| Formula | Symmetry | Theory | Result |
|---|---|---|---|
| NbP2O7 | P21 | r²SCAN | m_h* (∥ b) 5.6 m₀; m* of holes at 11° from the normal to (100) 7.1 m₀; hole band mass in a direction inclined at 11° to [001] 13 m₀ |
| KRhP | P4/nmm | r2SCAN+rVV10 | R(450 nm) 37 %; R(550 nm) 26 %; R(633 nm) 21 %; R(650 nm) 21 % |
| NaAcOSe | P4/nmm | HSE | theoretical electronic band gap 3.45 eV |
| BaNiF6 | R-3m | r2SCAN+U shifted to the HSE06 gap | ordinary-ray index of refraction at a wavelength of 589 nm 1.76; refractive index n_c at 589 nm 1.79 |
| SrNiAs | P-6m2 | r²SCAN | real permittivity ε′ at 633 nm 2.3; ε_2 at 633 nm 6.7 |
| Ca6CuAg2 | Immm | r²SCAN | DOS at the Fermi level 0.82 per eV per atom |
| RbTlH2Cl4 | I422 | r2SCAN+rVV10 | effective mass of electrons 0.63 m₀ |
| ZrTiCu4 | P4/mmm | r²SCAN | Zr 4d PDOS at E_F (states/eV/Zr atom) 0.92; Ti 3d PDOS at E_F (states/eV/Ti atom) 0.67; Cu 3d PDOS at E_F (states/eV/Cu atom) 0.061 |
| Sn | P63/mmc | r²SCAN | 5s-projected electron count per Sn site in the occupied bands 1.7; band center ε_5s − E_F of occupied Sn states -6.49 eV; 5p-projected electron count per Sn site in the occupied bands 2.2; band center ε_5p − E_F of occupied Sn states -3.40 eV |
| La3Co2Sn4 | C2/m | r²SCAN | Bader volume averaged over La sites 24.4 Å³; Bader volume averaged over Co sites 17.5 Å³; Bader volume averaged over Sn sites 31.1 Å³ |
| YSc2RhAl3Si2 | Amm2 | r²SCAN | DOS at the Fermi level 0.29 per eV per atom |
| Ba8BiP4 | C2/m | r2SCAN+rVV10 | Bader volume averaged over Ba sites 42.0 Å³; Bader volume averaged over Bi sites 91.5 Å³; Bader volume averaged over P sites 47.9 Å³ |
| Pt12ZnIn3 | P4/mmm | r²SCAN | Fermi-level DOS including spin-orbit effects 0.80 per eV per atom |
| V6CoPd | Pm-3 | r²SCAN | interband part of Im ε(ω) at a photon energy of 0.5 eV 115; interband part of Im ε(ω) at a photon energy of 0.75 eV 82; interband part of Im ε(ω) at a photon energy of 1 eV 65; interband part of Im ε(ω) at a photon energy of 1.25 eV 66; interband part of Im ε(ω) at a photon energy of 1.5 eV 56; interband part of Im ε(ω) at a photon energy of 2 eV 35 |
| Y4SiS3 | Pm-3m | r²SCAN | nearest-neighbour bond length d(Y–S) 2.81 angstrom; nearest-neighbour bond length d(Y–Si) 2.81 angstrom |
| Cs2NiCo3F12 | C2/m | r2SCAN+U | nearest-neighbour bond length d(Co–F) 1.89 angstrom; nearest-neighbour bond length d(Ni–F) 1.97 angstrom; nearest-neighbour bond length d(Cs–F) 3.07 angstrom |
| ScZnGaGe | Pmmm | r²SCAN | free-carrier plasma frequency 6.67 eV; RMS Fermi velocity 8.19 ×10⁵ m/s; bulk resistivity × electron mean free path 9.99 ×10⁻¹⁶ Ω m²; lowest Drude plasma frequency 6.41 eV; maximum Drude plasma frequency 7.13 eV; product of resistivity and electron mean free path along the most favourable axis 8.80 ×10⁻¹⁶ Ω m² |
| MgBi2 | Cmcm | r2SCAN+rVV10 | real permittivity ε′ at 633 nm -21; ε_2 at 633 nm 20 |
| LiAg2PdCl6 | P1 | r²SCAN | formation energy relative to the convex hull 43 meV/atom; atomisation energy per atom 2.80 eV/atom; calculated density 3.93 g/cc |
| Rb2MgHgI6 | P1 | r2SCAN+rVV10 | 4p-projected electron count per Rb site in the occupied bands 6.0; mean energy of the filled rubidium 4p states measured from the valence band edge -10.27 eV; 5d-projected electron count per Hg site in the occupied bands 10; mean energy of the filled mercury 5d states measured from the valence band edge -6.27 eV; 5p-projected electron count per I site in the occupied bands 5.6; mean energy of the filled iodine 5p states measured from the valence band edge -1.43 eV |
| Cu(IO3)2 | P21/m | r2SCAN+SOC | μ_orb of Cu (spins ∥ [0.87 0 1]) 0.031 μ_B; orbital moment μ_L of Cu for b-axis magnetisation 0.049 μ_B |
| CaCoGa | P4/nmm | r2SCAN+SOC | m_orb(Co) for M ∥ c 0.058 μ_B; Co orbital moment for magnetization along the a axis 0.071 μ_B |
| Y2MgSnC | P4/mmm | r²SCAN | product of resistivity and electron mean free path along the least favourable axis 86.7 ×10⁻¹⁶ Ω m² |
| Li2SnBr4 | C2/m | r2SCAN+rVV10 | average net Bader charge per Li atom 0.91 e; average net Bader charge per Sn atom 1.21 e; average net Bader charge per Br atom -0.75 e |
| Ca2(PO4)Cl | Pbcm | HSE | theoretical minimum direct band gap 7.01 eV; theoretical E_g^SOC 7.01 eV |
| ZrTi2Te4 | C2/m | r2SCAN+rVV10 | elastic constant C46 7.2 GPa |
| CoMn(PO4)2 | P1 | r2SCAN+U | theoretical electronic band gap 0.77 eV |
| BaPd4In6 | P-6m2 | r²SCAN | bare Drude plasma energy 4.89 eV; minimum Drude plasma frequency over polarization directions 3.94 eV; lowest-energy plasmon 11.02 eV; Q_LSP (−ε′/ε″) at 633 nm 0.90; solar absorptance at zero transmittance 30 %; T_vis of a 10 nm film 33 % |
| EuCu2Sb2 | P4/nmm | r²SCAN | 5d-projected electron count per Eu site in the occupied bands 1.7; 4f-projected electron count per Eu site in the occupied bands 6.9; band center ε_4f − E_F of occupied Eu states -0.40 eV; 3d-projected electron count per Cu site in the occupied bands 9.8; band center ε_3d − E_F of occupied Cu states -3.34 eV; 5s-projected electron count per Sb site in the occupied bands 1.6 |
| AuCdSb | F-43m | r²SCAN | bulk elastic modulus 81 GPa |
| BaAg2RuBr8 | P-1 | r2SCAN+rVV10 | electric field gradient V_zz at Ag 3.55 ×10²¹ V/m²; asymmetry parameter η of the Ag EFG tensor 0.21; electric field gradient V_zz at Ba 8.61 ×10²¹ V/m²; asymmetry parameter η of the Ba EFG tensor 0.36; magnitude of the Ba quadrupole coupling constant 49.1 MHz; highest ν_NQR(Ba) 25.1 MHz |
| Ba3ScIr2O9 | P-3m1 | r²SCAN | avg. spin mag. moment per Ir (own + induced) 1.49 μ_B |